Calculated properties

DFT (PBEsol) run on HfTi₃O₈ (hafnium titanium oxide) [C222] (remark: doubtful) finished: reciprocal of the direction-averaged inverse hole effective mass = 2.440 mₑ
r2SCAN meta-GGA run on Y₂ScInN₄ (yttrium scandium indium nitride) [R3m] finished: reciprocal of the direction-averaged inverse hole effective mass = 0.445 mₑ
r2SCAN meta-GGA run on InAlO₃ (indium aluminum oxide) [R3c] (remark: doubtful) finished: reciprocal of the direction-averaged inverse hole effective mass = 2.788 mₑ
SCAN run on Mg₃Zn₂O₅ (magnesium zinc oxide) [R-3m] finished: reciprocal of the direction-averaged inverse hole effective mass = 1.220 mₑ
DFT (PBEsol) run on LuYAl₂O₆ (lutetium yttrium aluminum oxide) [P4/mmm], on the lattice of LaYAl2O6 finished: reciprocal of the direction-averaged inverse hole effective mass = 0.739 mₑ
DFT (PBEsol) run on KLi₄NbO₅ (potassium lithium niobium oxide) [P-1], +1.5% biaxial strain in the (001) plane (remark: doubtful) finished: reciprocal of the direction-averaged inverse hole effective mass = 2.540 mₑ
DFT (PBE) run on La₅YO₉ (lanthanum yttrium oxide) [R3], +1.2% biaxial strain in the (0001) plane (remark: doubtful) finished: reciprocal of the direction-averaged inverse hole effective mass = 2.304 mₑ
DFT (PBEsol) run on antifluorite Li2Se [Fm-3m] finished: reciprocal of the direction-averaged inverse hole effective mass = 0.559 mₑ
SCAN run on Li₂ZnSnS₄ (lithium zinc tin sulfide) [Pmn2₁] finished: reciprocal of the direction-averaged inverse hole effective mass = 0.794 mₑ
DFT (PBEsol) run on ZrTi3O8 [Pmmm] finished: reciprocal of the direction-averaged inverse hole effective mass = 2.333 mₑ
DFT (PBE) run on Zn2SnGeO6 [C2/m] (remark: doubtful) finished: reciprocal of the direction-averaged inverse hole effective mass = 1.471 mₑ
DFT (PBE) run on Ge₃SiO₈ [C2], +0.8% biaxial strain in the (010) plane finished: reciprocal of the direction-averaged inverse hole effective mass = 2.983 mₑ, energy difference ΔE with respect to the unstrained lattice = 0.098 meV atom⁻¹, avg. in-plane stress (+ = tension) = 0.371 GPa
DFT (PBEsol) run on NaTaS₃ (sodium tantalum sulfide) [R3c] finished: reciprocal of the direction-averaged inverse hole effective mass = 0.794 mₑ
r2SCAN meta-GGA run on Mg₃Cd₃Zn₂O₈ (magnesium cadmium zinc oxide) [Pmm2], +3% biaxial strain in the (001) plane, other dimensions held finished: reciprocal of the direction-averaged inverse hole effective mass = 3.104 mₑ, energy difference ΔE with respect to the unstrained lattice = 20.04 meV atom⁻¹, avg. in-plane stress (+ = tension) = 9.456 GPa
GLLB-SC run on W₂MoS₃Se₃, sheet, +1% biaxial strain in its plane (remark: doubtful) finished: reciprocal of the direction-averaged inverse hole effective mass = 0.462 mₑ
PBE+D3(BJ) run on LuAlO₃ (lutetium aluminum oxide) [P6₃/mmc] finished: reciprocal of the direction-averaged inverse hole effective mass = 1.203 mₑ
r2SCAN meta-GGA run on MgGaAlSe₄ (magnesium gallium aluminum selenide) [I-4], at 4 GPa finished: reciprocal of the direction-averaged inverse hole effective mass = 1.047 mₑ
DFT (PBE) run on KLaZr₂O₆ (potassium lanthanum zirconium oxide) [P4/mmm] (remark: doubtful) finished: reciprocal of the direction-averaged inverse hole effective mass = 1.312 mₑ
DFT (PBEsol) run on MgCd₂Te₃ (magnesium cadmium telluride) [P3m1], +2.4% uniaxial strain along [11-20] finished: reciprocal of the direction-averaged inverse hole effective mass = 0.237 mₑ, energy difference ΔE with respect to the unstrained lattice = 2.140 meV atom⁻¹, axial stress under uniaxial loading (tensile positive) = 0.873 GPa
r2SCAN meta-GGA run on Ge4SnSiN8 [R3m], +1% biaxial strain in the (0001) plane, other dimensions held finished: reciprocal of the direction-averaged inverse hole effective mass = 0.748 mₑ, energy difference ΔE with respect to the unstrained lattice = 3.966 meV atom⁻¹, avg. in-plane stress (+ = tension) = 6.106 GPa
SCAN run on Ca₂TiSnO₆ (calcium titanium tin oxide) [P4/mmm] finished: reciprocal of the direction-averaged inverse hole effective mass = 1.186 mₑ
r2SCAN meta-GGA run on GaAl₂B₂As₅ [Imm2] finished: reciprocal of the direction-averaged inverse hole effective mass = 0.250 mₑ
rSCAN run on Ga₃AlP₄ (gallium aluminum phosphide) [Amm2], at 4.5 GPa finished: reciprocal of the direction-averaged inverse hole effective mass = 0.264 mₑ
mBJ run on MgIr₂O₄ (magnesium iridium oxide) [Fd-3m], +2% biaxial strain in the (001) plane (remark: doubtful) finished: reciprocal of the direction-averaged inverse hole effective mass = 5.284 mₑ
DFT-LDA run on Al2BiPO8 [P222] (remark: doubtful) finished: reciprocal of the direction-averaged inverse hole effective mass = 5.023 mₑ
DFT (PBE) run on InGaAl2O6 [R3], +2.4% biaxial strain in the (0001) plane, other dimensions held finished: reciprocal of the direction-averaged inverse hole effective mass = 2.280 mₑ, energy difference ΔE with respect to the unstrained lattice = 16.48 meV atom⁻¹, avg. in-plane stress (+ = tension) = 10.89 GPa
DFT (PBE) run on AgInI₂ (silver indium iodide), sheet, +1.6% uniaxial strain along a shortest lattice vector, other dimensions held (remark: doubtful) finished: reciprocal of the direction-averaged inverse hole effective mass = 0.936 mₑ
PBE+D3(BJ) run on Al₂PAs [R3m] finished: reciprocal of the direction-averaged inverse hole effective mass = 0.283 mₑ
DFT (PBEsol) run on Cd₆S₅Se [Cm] finished: reciprocal of the direction-averaged inverse hole effective mass = 0.286 mₑ
r2SCAN meta-GGA run on HfTiO₄ (hafnium titanium oxide) [P-42₁m], -0.5% uniaxial strain along [100] finished: reciprocal of the direction-averaged inverse hole effective mass = 2.329 mₑ
revPBE run on Pb₃HfZrTiO₉ [P3m1], +1% biaxial strain in the (0001) plane (remark: doubtful) finished: reciprocal of the direction-averaged inverse hole effective mass = 1.816 mₑ
GLLB-SC run on Li₅PS₄Cl₂ [Amm2] finished: reciprocal of the direction-averaged inverse hole effective mass = 1.625 mₑ